DFT results

Task: estimate the RPBE//rev-vdW-DF2 result for Rh(Me-amd)(CO)2 adsorbed on Rh(111) precovered with 6.4 CH3 per nm² (1.57 nm² cell, Me-amd: N,N'-dimethylacetamidinate) (remark: the same calculation in rev-vdW-DF2 missed its lab check on clean surfaces; a ligand is bound by another atom than usual).
Answer: change in adsorption energy relative to the clean surface (positive = weaker binding) 0.98 eV

Q: What does LAK with a full core hole on r2SCAN geometries give for an O atom (neighbours In at 2.02 Å (which has 5 O), In at 2.06 Å (5 O), In at 2.10 Å (6 O)) in amorphous multicomponent oxide with In, Ga and Zn cations in a mole ratio of 3:2:1 (defect-free quenched configuration #7, spectral broadening 1 eV, measured ZnO peak used as the energy calibration standard) (remark: such values missed their lab check; a learned potential made the glass)?
A: The O K-edge XANES onset energy at σ = 0.25 Mb is 531.41 eV, the E_centroid (O K-edge XAS, 528–548 eV) is 538.36 eV, the oxygen K-edge absorption peak energy (1st of 3 peaks) is 533.1 eV, the O K-edge absorption peak energy (2nd of 3 peaks) is 536.0 eV and the O K-edge XANES peak position (peak 3 of 3) is 544.3 eV.

Task: estimate the DFT-r2SCAN result for a pair made of interstitial nickel and a substitutional sulfur dopant in elemental silicon (Si) (lowest-energy configuration for each charge state).
Answer: lowest diagonal component of the elastic dipole tensor in its principal axes, for charge state +1 and a Fermi level at the valence band edge (positive if it swells the crystal) 0.5 eV, second-largest principal value of the elastic dipole tensor Pij at q = +1 with the Fermi level at the valence band edge (positive sign for expansion) 1.8 eV and P_max(q = +1, EF = E_VBM), largest eigenvalue of the elastic dipole tensor (positive = expansion) 8.5 eV

Task: estimate the harmonic transition-state theory on RPBE//rev-vdW-DF2 result for the reaction Ru(CH2CHCH2)2(cod)* → Ru(CH2CHCH2)2* + cod* on Ru(0001) precovered with 1.9 CH2CHCH2 per nm² (1.59 nm² cell, cod: 1,5-cyclooctadiene) (remark: DFT didn't follow the whole path; the saddle is mainly another motion than the bond's breaking; may be too fast, as any rise to the separated fragments isn't counted).
Answer: log10 of the reactive sticking probability at 300 °C, assuming no blocking by the layer -30.5

Task: estimate the r2SCAN with semicore states result for a Ga atom (bonded to 4 O at 1.80 to 1.89 Å) in amorphous phase of InGaZnO4 (3 K/ps quench) (quenched structure 6, no defects) (remark: such values missed their lab check; a learned potential made the glass).
Answer: ⁷¹Ga quadrupolar coupling constant C_Q 24.0 MHz

Task: estimate the DFT-r2SCAN result for Pt migration by the vacancy mechanism in HfB2 (space group P6/mmm) (on Hf's site, paired with a vacancy of Hf, rich limits set by the pure elements or spontaneous vacancies, ignoring other compounds) (remark: this method missed its lab check; may not be converged with the cell's size; an upper bound; diffusion in real samples may be far faster).
Answer: Hf-rich activation energy for diffusion via equilibrium vacancies 9.01 eV and B-rich activation energy for diffusion via equilibrium vacancies 5.80 eV

Task: estimate the harmonic transition-state theory on rev-vdW-DF2 result for the reaction N2O* → N2* + O* on Ir(111) precovered with 2.5 Me-amd per nm² (1.61 nm² cell, Me-amd: N,N'-dimethylacetamidinate) (remark: this method missed its lab check on clean surfaces' barriers).
Answer: base-10 logarithm of the forward reaction rate constant in s⁻¹ at 200 °C 12.8, base-10 logarithm of the forward reaction rate constant in s⁻¹ at 300 °C 12.9, base-10 logarithm of the forward reaction rate constant in s⁻¹ at 400 °C 12.9, base-10 logarithm of the per-site reverse rate constant in s⁻¹ at 300 °C and unit coverages -3.6 and log10 of the reactive sticking probability at 300 °C, assuming no blocking by the layer 0.0

Task: estimate the DFT-HSE06 result for a tungsten substitutional on carbon in 4H-carborundum (4H polytype, off-site W_C(h) resembling W_i next to V_C, charge state +3, 1 unpaired electron) (remark: from a small supercell, whose images affect the defect strongly).
Answer: length of each of the 2 shortest W–C contacts, counting neighbors of W and of its unrelaxed position 2.16 Å, W–C stretching force constant for the 2 nearest C atoms among the neighbors of W and of its initial site 12.0 eV/Å², shortest W–Si distance among the neighbors of W and of its initial site 2.23 Å, stretching constant k(W–Si) for the nearest Si among atoms neighboring W or its starting site 20.5 eV/Å², distance r(W–Si) for the 2nd to 3rd nearest of the Si atoms adjacent to W or to its site before relaxation 2.35 Å and W–Si stretching force constant for the 2nd to 3rd nearest Si atoms among the neighbors of W and of its initial site 12.9 eV/Å²

Q: What does DFT-r2SCAN give for (100) cleavage through a layer of substitutional Ir on Cu sites in copper (Cu) (space group Fm-3m) (Ir coverage 3.92 atoms nm⁻² or 1 per 4 primitive 1×1 cells, no net cell charge, cleavage through a 1.79 Å interlayer gap) (remark: this method missed its lab check)?
A: The relaxed ΔW_sep per Ir atom (bulk-to-surface E_seg, negative if embrittling) is 0.61 eV and the relative change in relaxed cleavage energy compared with the pristine crystal is 10.9 %.

Task: estimate the PBEsol on HSE06 geometries result for an O vacancy (charge 0; 0.8 Å into the amorphous SiO2 from the SiO2/Hf0.5Zr0.5O2 interface nearest the channel's lower face; nearest its centre are O at 0.8 Å, Si at 2.1 Å and Hf at 2.2 Å) in a stack of Hf0.5Zr0.5O2/SiO2 on Si(001) (remark: atoms' shifts narrowly missed their lab check; one small model of the interface; atoms move off their sites).
Answer: initial-state shift in the 1s binding energy of one oxygen atom caused by the defect centered 0.8 Å away -0.96 eV, initial-state shift in the 2p binding energy of one silicon atom caused by the defect centered 2.1 Å away -0.99 eV, initial-state shift in the 4f binding energy of one hafnium atom caused by the defect centered 2.2 Å away -0.37 eV, initial-state shift in the 3d binding energy of one zirconium atom caused by the defect centered 2.6 Å away -0.01 eV, initial-state shift in the 1s binding energy of one oxygen atom caused by the defect centered 2.6 Å away 0.21 eV and initial-state shift in the 1s binding energy of one oxygen atom caused by the defect centered 2.7 Å away 0.29 eV

Task: estimate the r2SCAN ΔSCF on r2SCAN+rVV10 geometries result for an N atom (in C8H27HfN4; bonded to 2 C and Hf) of reacted Hf(NMe2)4 (turned into C8H27HfN4 (with H3 from the slab, on O)) on TiN(111), with a full layer of O in the places of the next N, and H on one O in three (coverage 0.62 per nm²) (remark: its lab check passed, but had no case like this; an idealized termination; other products may be lower; the hole is probably overscreened in this small cell; a charge-transfer final state, so the main line may lie higher).
Answer: EB(N 1s) (EF = 0, calibrated to one experimental line) 399.67 eV, N 1s BE shift from the substrate signal 2.45 eV and final-state contribution to the N 1s core-level shift relative to the substrate peak 1.76 eV

Q: What does HSE06-D3(BJ)//r2SCAN+rVV10 with a ωB97M-V cluster correction give for the reaction N-H* + Sn(tBu)(NMe2)3 → N-Sn(tBu)(NMe2)2* + HNMe2 (first ligand exchange) on β-Si3N4(0001) with 6.0 NH2 and 6.0 NH per nm² (1.50 nm² cell) (remark: r2SCAN+rVV10 missed its lab check on barriers)?
A: The activation energy from the adsorbed state is 1.36 eV, the energy of the transition state with respect to the infinitely separated reactants is 0.36 eV and the reverse activation barrier Ea,r with respect to the adsorbed products is 0.40 eV.

Q: What does r2SCAN+rVV10 give for the band of the Si-O stretch of O bonded to Mo and Si (mixed with the Mo-O stretch of O bonded to Mo and Si; one mode per cell) at the reacting site after the step O-Mo(NMe2)3* → O-MoH(NMe2)2* + MeN=CH2 (earlier: Mo(NMe2)4 binds at O-H and loses NMe2 as HNMe2) on (101) surface of α-cristobalite SiO2 with 4.9 Q³ silanols/nm² (lateral cell size 1.6 nm²) (remark: not checked against measurements; the product may have lower forms)?
A: The IR intensity per cell with the field normal to the surface is 420 km/mol.

Task: estimate the r2SCAN+rVV10 result for the band of the Zn-S stretch of SH bonded to Zn (one mode per cell) at the reacting site before the step S-H* + MoO2Cl2 → S-MoO2Cl* + HCl on zinc-blende ZnS(110), with one H2S for each top Zn, a third of them split into SH and H (1.2 nm² cell) (remark: less sure, as it couples to atoms that were held).
Answer: harm. freq. 311 1/cm and ω_harm (D in place of H) 307 1/cm

Q: What does DFT-HSE06 give for a pair made of a zirconium substitutional on hafnium and a tantalum substitutional on hafnium in monoclinic hafnium(IV) oxide (charge -1, spin 1, about C1 symmetry, nucleus: Zr with 7 O at 2.06 to 2.29 Å, part of the defect, 3.33 Å from the atom with the most spin) (remark: hardly checked against measurements for such a metal; the isotropic part is numerically unsure by about 3 MHz; the isotropic part lacks core polarization)?
A: The ⁹¹Zr isotropic hyperfine coupling constant is 3.61 MHz.

Task: estimate the DFT-r2SCAN result for a pair made of a silicon substitutional on indium and a silicon substitutional on indium in bixbyite diindium trioxide (space group Ia-3) (charge +2, C1 symmetry, local vibrational mode: the 2nd highest of 8 found about its light atoms, mainly a stretch of O-Si) (remark: its lab check passed, but had no case like this; further local modes may be missing).
Answer: isotopic shift of the harmonic frequency on replacing both ²⁸Si atoms of the defect with ³⁰Si -8.6 1/cm and harmonic wavenumber shift Δν for ¹⁸O-for-¹⁶O substitution at one oxygen atom 1.67 Å from the defect's silicon -15.1 1/cm

Task: estimate the r2SCAN-D4/SMD//B3LYP-D4 with no outer waters result for the aqueous half-reaction [TiF2(OH)2(H2O)2] + H⁺ + e⁻ ⇌ [TiF2(OH)(H2O)3] (remark: the same calculation in ωB97M-V/SMD missed its lab check; the method's mean absolute error on like measurements is 0.26 V).
Answer: standard electrode potential relative to the standard hydrogen electrode (SHE) -0.89 V

Q: What does PBEsol ΔSCF on r2SCAN+rVV10 geometries give for a C atom (bonded to 2 C and 2 Co) of intact adsorbed dicobalt hexacarbonyl tert-butylacetylene on clean α-Al2O3(0001) slab (coverage 0.73 × 10¹⁴ cm⁻²) (remark: its lab check passed, but had no case like this; a bond of the surface opens)?
A: The binding energy Eb of the carbon 1s level with respect to the vacuum level of the surface without adsorbates (calibrated to one measured line) is 290.33 eV.

Q: What does DFT-r2SCAN give for an O atom (bonded to 1 In and 2 Ga; 3.15 Å from the defect) at an O vacancy (charge +2; the missing O was bonded to 3 Ga; nearest metals Ga at 2.2 Å, Ga at 2.5 Å, Ga at 2.6 Å, Ga at 2.8 Å and Ga at 3.1 Å) in a-In-Ga-O (cation ratio In:Ga = 2:1) (remark: not checked against measurements; a learned potential made the glass; the structure isn't a minimum in HSE06; without the cell's charged background, about 0.2 eV higher per unit of positive charge; with the core hole its sign may differ)?
A: The O 1s binding energy shift in the initial-state approximation, relative to the O mean in the pristine film is 0.78 eV and the initial-state contribution to the O 1s binding energy shift, referenced to the same atom with no defect present is 0.46 eV.

Task: estimate the optB88-vdW//rev-vdW-DF2 result for TiCl4 adsorbed on a silicon-terminated C54 TiSi2(111) surface already carrying 3.7 N(CH3)2 per square nanometer (simulation cell of 1.36 nm² in the surface plane) (remark: the same calculation in rev-vdW-DF2 missed its lab check on clean surfaces).
Answer: adsorption energy, with more negative values meaning stronger binding -0.87 eV

Task: estimate the HSE06 (partly with r2SCAN force constants) + T-matrix and Boltzmann transport result for interstitial zinc in gallium monoarsenide (GaAs) (defect charge +1, spin moment 1 μB, 1×10²⁰ defects per cm³, 300 K, BTE-RTA, phonon-electron scattering not included) (remark: the same calculation in r2SCAN missed its lab check on dopants that give free carriers; the defect's scattering is probably a little low; leaves out scattering by the defect's spin or reorientation; from a small supercell, whose images affect the defect strongly).
Answer: ν at 50% cumulative κL 1.4 THz and Λph at 50% cumulative κph 230 nm

Q: What does r2SCAN with HSE06 band edges give for interstitial molybdenum in rhombohedral barium metatitanate (remark: a lower state may be missing; an unsure finite-size correction; the guest may have taken a host atom's site)?
A: The ZPL energy for hole capture by the +5 charge state is 2.10 eV, the structural relaxation energy after a defect of charge +5 captures a hole is 0.65 eV and the full width at half maximum of the emission band at 300 K for hole capture at charge +5 is 0.57 eV.

Q: What does optB88-vdW//rev-vdW-DF2 give for the reaction Al(C2H5)(dmap)* → Al(C2H5)* + dmap* on Al/Cu-terminated θ-CuAl2(101) (dmap: 1-dimethylamino-2-propoxide) (remark: the same calculation in rev-vdW-DF2 missed its lab check)?
A: The transition-state energy relative to the adsorbed reactant is 1.49 eV.

Task: estimate the DFT-r2SCAN result for a Zn atom (with a share of the trapped electrons; neighbours O at 1.97, 2.08 and 2.19 Å; nearest metal Ga at 2.56 Å; 1.3 Å from the defect) at an O vacancy (charge 0; the missing O was bonded to 1 Ga and 2 Zn; nearest metals Zn at 1.3 Å, Ga at 1.6 Å, Ga at 2.8 Å, Zn at 2.9 Å and Zn at 3.4 Å) in amorphous multicomponent oxide with In, Ga and Zn cations in a mole ratio of 1:3:6 (remark: not checked against measurements; a learned potential made the glass; with the core hole its sign may differ).
Answer: Zn 1s binding energy shift in the initial-state approximation, relative to the Zn mean in the pristine film 0.68 eV and initial-state contribution to the Zn 1s binding energy shift, referenced to the same atom with no defect present 0.94 eV

Task: estimate the DFT-r2SCAN result for an O atom (bonded to 3 In; 3.35 Å from the defect) at interstitial H (charge +1; as a hydroxyl; nearest metals In at 2.6 Å, In at 2.6 Å, In at 3.0 Å, In at 3.4 Å and In at 3.4 Å) in a-In-Ga-O (cation ratio In:Ga = 1:1) (remark: not checked against measurements; a learned potential made the glass; without the cell's charged background, about 0.2 eV higher per unit of positive charge; with the core hole its sign may differ).
Answer: O 1s binding energy shift in the initial-state approximation, relative to the O mean in the pristine film -0.07 eV and initial-state contribution to the O 1s binding energy shift, referenced to the same atom with no defect present 0.40 eV

Q: What does DFT-r2SCAN give for cleavage on the (10-11) plane of LiNbO3 (space group R3c) (LiNbO3-type structure, a corrugated cut whose sides interlock by 0.60 Å, with O outermost on both sides) (remark: this cut was chosen for its relaxed work, and a flat one may break fewer bonds)?
A: The unrelaxed E_sep (opening δ = 1.05 Å) is 2.284 J/m2, the unrelaxed E_sep (opening δ = 1.4 Å) is 3.024 J/m2, the unrelaxed E_sep (opening δ = 1.9 Å) is 3.757 J/m2, the unrelaxed E_sep (opening δ = 2.6 Å) is 4.290 J/m2 and the unrelaxed E_sep (opening δ = 3.6 Å) is 4.556 J/m2.

Q: What does harmonic transition-state theory on optB88-vdW//rev-vdW-DF2 give for the reaction HfH(cyclo[CCHCHCHCH])* → HfH* + cyclo[CCHCHCHCH]* on Hf/N-terminated HfN(100) (remark: the same calculation in rev-vdW-DF2 missed its lab check on barriers; DFT didn't follow the whole path)?
A: The base-10 logarithm of the forward reaction rate constant in s⁻¹ at 200 °C is -9.3, the base-10 logarithm of the forward reaction rate constant in s⁻¹ at 300 °C is -5.4, the base-10 logarithm of the forward reaction rate constant in s⁻¹ at 400 °C is -2.7 and the base-10 logarithm of the per-site reverse rate constant in s⁻¹ at 300 °C and unit coverages is 8.5.

Q: What does DD-PBE0 give for F_O in amorphous In-Ga-Zn-O (In:Ga:Zn = 5:1:3) (O position, pre-defect bond distances (Å): 1.92 (Ga), 2.14 (Zn), 2.26 (In), 2.28 (In)) (remark: a learned potential made the glass; not checked against measurements; one site in one model; one of its charges may have a lower form)?
A: The transition level (+1/−1) below Ec is -0.60 eV.

Q: What does DFT-r2SCAN give for the F-43m phase of SiGe with Mg-for-Ge substitution at 6.25% of the Ge positions (doping level 1.5×10²¹ cm⁻³) (ordered alloy, neutral dopants in a periodic supercell, undoped r2SCAN lattice parameters, without SOC) (remark: the same calculation in HSE06 missed its lab check)?
A: The rigid-band optical mass of the undoped host at the same hole density is 0.390 m0 and the unscreened plasma energy Ep for an equal density of holes in the frozen band structure of the undoped crystal is 3.22 eV.

Task: estimate the HSE06 on r2SCAN geometries result for an O atom (bonded to 3 Ga; 2.58 Å from the defect) at an O vacancy holding one H (charge +1; as H on metal; the missing O was bonded to 1 In and 3 Ga; nearest metals Ga at 1.9 Å, Ga at 2.1 Å, Ga at 2.5 Å, In at 2.5 Å and Ga at 3.2 Å) in amorphous multicomponent oxide with In, Ga and Zn cations in a mole ratio of 1:4:1 (remark: such values missed their lab check; a learned potential made the glass).
Answer: ¹⁷O NMR quadrupolar coupling parameter C_Q 5.51 MHz

Task: estimate the r2SCAN+rVV10 result for an isolated Al adatom at the A-type step (square microfacet) of Mg(0001) (remark: the adatom is metastable, as it's lower once it enters or rearranges the surface).
Answer: distance to the nearest Mg atom at the step's foot 2.79 Å and absolute Hirshfeld spin moment at the foot of the step 0.00 μ_B

Q: What does ωB97M-V//ωB97X-D3(BJ) give for the gas-phase ligand exchange Ir(hfac)(CO)2 + SiH2Cl2 → IrCl(CO)2 + SiH2ClOC(CF3)(CHC(CF3)(O)) (hfac: hexafluoroacetylacetonate)?
A: The ratio of the Eckart tunneling-corrected to the uncorrected rate constant for the highest TS at 100 °C is 1, the ratio of the Eckart tunneling-corrected to the uncorrected rate constant for the highest TS at 200 °C is 1, the ratio of the Eckart tunneling-corrected to the uncorrected rate constant for the highest TS at 300 °C is 1 and the ratio of the Eckart tunneling-corrected to the uncorrected rate constant for the highest TS at 400 °C is 1.